[vdW-DF3-opt2] indium selenide InSe in P-3m1, trigonal: total magnetic moment per atom = 0.00 μ_B/atom
[r2SCAN meta-GGA] Nb2OsAl3 in P63/mmc: total magnetic moment per atom = 0.00 μ_B/atom
[r2SCAN+rVV10] mercury telluride HgTe in Pnma, orthorhombic: total magnetic moment per atom = 0.00 μ_B/atom
[r2SCAN+rVV10] rubidium yttrium telluride RbY7Te20 in Cm, monoclinic: total magnetic moment per atom = 0.00 μ_B/atom
[HSE06 hybrid DFT] barium lutetium gallium selenide Ba2LuGaSe5 in Cmc21, orthorhombic: total magnetic moment per atom = 0.00 μ_B/atom
[r2SCAN meta-GGA] ruthenium oxide Ru2O5 in C2/c, monoclinic: total magnetic moment per atom = 0.00 μ_B/atom
[HSE06 hybrid DFT] NaBiNiTeO6 in Pc: total magnetic moment per atom = 0.00 μ_B/atom
[r2SCAN meta-GGA] CsRbTlAlS4 in C2, monoclinic: total magnetic moment per atom = 0.00 μ_B/atom
[r2SCAN meta-GGA] Mn2Pt5Cu in Cmmm: total magnetic moment per atom = 1.11 μ_B/atom
[r2SCAN+rVV10] NaCuCdSiSe4 in I-4, tetragonal: total magnetic moment per atom = 0.00 μ_B/atom
[r2SCAN meta-GGA] Ag7Au11In2 in P-3m1: total magnetic moment per atom = 0.00 μ_B/atom
[r2SCAN+rVV10] FeInTeO6 in P321, trigonal: total magnetic moment per atom = 0.00 μ_B/atom
[r2SCAN meta-GGA] CsRbSc4Hf4N10 in P2/m, monoclinic: total magnetic moment per atom = 0.00 μ_B/atom
[r2SCAN meta-GGA] LaAcCoAlO6 in P42/mmc: total magnetic moment per atom = 0.00 μ_B/atom
[r2SCAN meta-GGA] lanthanum zirconium arsenide LaZrAs2 in R-3m, rhombohedral: total magnetic moment per atom = 0.00 μ_B/atom
[r2SCAN meta-GGA] Ba2O(O2) in P4/nmm, tetragonal: total magnetic moment per atom = 0.00 μ_B/atom